Computed values

Task: estimate the r²SCAN+rVV10 result for La3YS6 (R-3).
Answer: avg. Bader vol. (La) 22.2 Å3, avg. Bader vol. (Y) 14.3 Å3 and avg. Bader vol. (S) 34.4 Å3

Q: What does r2SCAN give for PaCuGe (P-6m2)?
A: The avg. Bader vol. (Pa) is 21.9 Å3, the avg. Bader vol. (Cu) is 15.6 Å3 and the avg. Bader vol. (Ge) is 19.4 Å3.

Task: estimate the r2SCAN result for hcp Cs.
Answer: avg. Bader vol. (Cs) 122.4 Å3

Q: What does r2SCAN give for rock-salt GaN?
A: The avg. Bader vol. (Ga) is 7.4 Å3 and the avg. Bader vol. (N) is 11.3 Å3.

Q: What does r2SCAN give for LuTc2 (P6_3/mmc)?
A: The avg. Bader vol. (Lu) is 14.0 Å3 and the avg. Bader vol. (Tc) is 19.4 Å3.

Q: What does r2SCAN give for RhPdCuAl (F-43m)?
A: The avg. Bader vol. (Rh) is 18.7 Å3, the avg. Bader vol. (Pd) is 17.7 Å3, the avg. Bader vol. (Cu) is 10.6 Å3 and the avg. Bader vol. (Al) is 5.8 Å3.

Q: What does r²SCAN+rVV10 give for Cu(SO4)2 (C2/m)?
A: The avg. Bader vol. (Cu) is 7.8 Å3, the avg. Bader vol. (S) is 3.7 Å3 and the avg. Bader vol. (O) is 15.3 Å3.

Q: What does r2SCAN give for Rb2PaWO6 (Fm-3m)?
A: The avg. Bader vol. (Rb) is 20.4 Å3, the avg. Bader vol. (Pa) is 15.9 Å3, the avg. Bader vol. (W) is 9.5 Å3 and the avg. Bader vol. (O) is 13.4 Å3.